Simulation summary

The (11-20) surface of ZnAlAsSe [R3m] was studied in r2SCAN+rVV10, where its ionization energy equals 5.79 eV. The (011) surface of AcSiSe₃ [P2₁/c] was studied in r2SCAN+rVV10, where its ionization energy equals 5.18 eV. The (010) surface of In3SiCN3 [Pm] was studied in r2SCAN, where its ionization energy equals 4.28 eV. The (101̄) surface of CdC₆O₄N₂H₂ [P2₁/c] was studied in r2SCAN+rVV10, where its ionization energy equals 6.74 eV. The (110) surface of La3AlTe6 [Cmc21] was studied in r2SCAN, where its ionization energy equals 4.60 eV. The (100) surface of PbTiO₄ [I4₁md] was studied in r2SCAN, where its ionization energy equals 7.55 eV. The (010) surface of Na₃Fe₄CrO₉ [C2/c] was studied in r2SCAN+rVV10, where its ionization energy equals 3.92 eV. Within r2SCAN+U, the (101̄0) surface of Mg₂Mn₃O₈ [P6₃mc] is found to have an ionization energy of 6.60 eV. The (101) surface of PbGaO(BO₃) [Pnma] was studied in r2SCAN, where its ionization energy equals 5.37 eV. The (110) surface of double perovskite Ba₂MnMoO₆ was studied in r2SCAN+U, where its ionization energy equals 4.71 eV. The (100) surface of Hg₂ZnS₃ [Cmc2₁] was studied in r2SCAN, where its ionization energy equals 5.96 eV. The (100) surface of Ag₃TaS₄ [P4̄3m] was studied in r2SCAN, where its ionization energy equals 4.64 eV. The (100) surface of calcium ferrite-type SrIn₂O₄ was studied in r2SCAN, where its ionization energy equals 3.81 eV. Within r2SCAN+rVV10, the (111) surface of double perovskite Cs₂BiCuCl₆ [Fm3̄m] is found to have an ionization energy of 4.57 eV. Within r2SCAN, the (10-12) surface of K3I2Br [P-3m1] is found to have an ionization energy of 5.88 eV. The (100) surface of antiperovskite Ca3BiN [Pm-3m] was studied in r2SCAN+rVV10, where its ionization energy equals 2.43 eV.